Calculated properties

We ran DFT-r2SCAN on a neutral Sb-on-Mn antisite (Sb<sub>Mn</sub>) in MnPtSb in F-43m (supercell size: 24 atoms, reference: pure elements) (remark: doubtful: it includes the strain energy of another functional's geometry) and found that its defect formation energy is 1.5 eV.
We ran WC on a neutral vacant Ge site (Va<sub>Ge</sub>) (site 2 of 2) in GeSi<sub>4</sub> in Cm (30-atom supercell, Si-rich conditions) (remark: doubtful: it includes the strain energy of another functional's geometry) and found that its defect formation energy is 3.6 eV.
When the neutral N self-interstitial (N<sub>i</sub>) in zirconium(III) nitride in P6<sub>3</sub>/mmc (36-atom supercell, Zr-rich conditions) is calculated with DFT-PBEsol, the defect formation energy is 6.6 eV.
We ran optB86b-vdW on the neutral Pd self-interstitial (Pd<sub>i</sub>) in Sr<sub>2</sub>PdO<sub>3</sub> in Immm (supercell size: 30 atoms, reference: pure elements) (remark: doubtful: it includes the strain energy of another functional's geometry) and found that its defect formation energy is 3.4 eV.
When a neutral Cu interstitial in Na3Cl2Br in P-6m2 (24-atom cell, from the pure elements) is calculated with DFT (LDA) (remark: doubtful: it includes the strain energy of another functional's geometry), the defect formation energy is 3.1 eV.
When a neutral Mg-on-Pt antisite (next to 2 Li, 2 Mg and 8 Pt) in LiMgPt4 in P-6 (36-atom cell, from the pure elements) is calculated with DFT-PBE (remark: doubtful: it includes the strain energy of another functional's geometry), the defect formation energy is -0.4 eV.
When a neutral Al vacancy in zinc-blende AlAs in F-43m (32-atom cell, Al-rich) is calculated with LAK (remark: doubtful: it includes the strain energy of another functional's geometry), the defect formation energy is 4.5 eV.
When a neutral P vacancy in In4AsP3 in P-43m (32-atom cell, from the pure elements) is calculated with DFT-PBEsol (remark: doubtful: it includes the strain energy of another functional's geometry), the defect formation energy is 2.7 eV.
We ran PBEsol+D3 on a neutral O interstitial in GeSiO4 in Cmmm (under +2% of biaxial strain in the (001) plane ({001} on the underlying tetragonal axes), 24-atom cell, from the pure elements) (remark: doubtful: it includes the strain energy of another functional's geometry) and found that its defect formation energy is 3.3 eV.
We ran DFT-r2SCAN on a neutral As vacancy (site 2 of 4) in Ga5As4Sb in Cm (30-atom cell, from the pure elements) (remark: doubtful) and found that its defect formation energy is 3.6 eV.
We ran DFT (LDA) on a neutral vacant N site (Va<sub>N</sub>) (site 6 of 7) in Hf<sub>7</sub>ZrCN<sub>7</sub> in P1 (supercell size: 32 atoms, reference: pure elements) (remark: doubtful: it includes the strain energy of another functional's geometry) and found that its defect formation energy is 4.0 eV.
When a neutral vacant O site (Va<sub>O</sub>) (next to 1 Ga and 2 Sc) in ScGa<sub>2</sub>AlO<sub>6</sub> in Cm (supercell size: 30 atoms, reference: pure elements) is calculated with SevenNet-l3i5 (machine-learned potential), the defect formation energy is 4.9 eV.
We ran AM05 on a neutral P vacancy in Al3PAs2 in P3m1 (24-atom cell, from the pure elements) (remark: doubtful: it includes the strain energy of another functional's geometry) and found that its defect formation energy is 4.0 eV.
When a neutral vacant Nb site (Va<sub>Nb</sub>) (site 2 of 4) in Nb<sub>4</sub>AsP<sub>3</sub> in Cm (supercell size: 24 atoms, reference: pure elements) is calculated with DFT-PBE, the defect formation energy is 4.2 eV.
We ran PET-OMat-S (machine-learned potential) on a neutral Ge-on-Sn antisite (Ge<sub>Sn</sub>) (site 2 of 2) in SnGe<sub>2</sub> in P3m1 (24-atom supercell, Ge-rich conditions) and found that its defect formation energy is 0.1 eV.
When a neutral vacant N site (Va<sub>N</sub>) (next to 4 Sc and 2 Y) in Sc<sub>4</sub>YN<sub>5</sub> in C2/m (supercell size: 50 atoms, reference: pure elements) is calculated with MACE-MPA-0 (machine-learned potential), the defect formation energy is 2.8 eV.
We ran DFT-r2SCAN on a neutral Al-on-Ni antisite (Al<sub>Ni</sub>) in NiAl<sub>7</sub> in P-1 (32-atom supercell, Ni-rich conditions) (remark: doubtful: it includes the strain energy of another functional's geometry) and found that its defect formation energy is 0.9 eV.
When a neutral vacant Bi site (Va<sub>Bi</sub>) (site 1 of 2) in BiScSTe<sub>2</sub> in R3m (supercell size: 30 atoms, reference: pure elements) is calculated with PET-OMat-S (machine-learned potential) (remark: doubtful: it includes the strain energy of another functional's geometry), the defect formation energy is 0.7 eV.
When a neutral Te interstitial in CsGdCdTe3 in Cmcm (36-atom cell, from the pure elements) is calculated with DFT-PBEsol, the defect formation energy is 1.4 eV.
When a neutral Al-on-As antisite (Al<sub>As</sub>) (next to 1 Al and 3 Ga) in GaAl<sub>5</sub>N<sub>3</sub>As<sub>3</sub> in P3m1 (supercell size: 48 atoms, reference: pure elements) is calculated with PET-MAD-S 1.6 (machine-learned potential), the defect formation energy is 2.2 eV.
We ran DFT-r2SCAN on a neutral vacant In site (Va<sub>In</sub>) in Ag<sub>9</sub>In<sub>2</sub>Sn in P2/m (supercell size: 24 atoms, reference: pure elements) (remark: doubtful: it includes the strain energy of another functional's geometry) and found that its defect formation energy is 0.7 eV.
We ran DFT-PBE on a neutral Ge-on-Si antisite (Ge<sub>Si</sub>) (site 3 of 4) in SnGeSi<sub>4</sub>N<sub>8</sub> in Pm (supercell size: 28 atoms, reference: pure elements) (remark: doubtful: it includes the strain energy of another functional's geometry) and found that its defect formation energy is 2.3 eV.
We ran PET-OMat-S (machine-learned potential) on a neutral Ti-on-P antisite (Ti<sub>P</sub>) in TiPBr in P3m1 (supercell size: 27 atoms, reference: pure elements) (remark: doubtful: it includes the strain energy of another functional's geometry) and found that its defect formation energy is 1.2 eV.
When a neutral vacant As site (Va<sub>As</sub>) in WZ gallium monoarsenide (36-atom supercell, As-rich conditions) is calculated with SevenNet-l3i5 (machine-learned potential), the defect formation energy is 2.5 eV.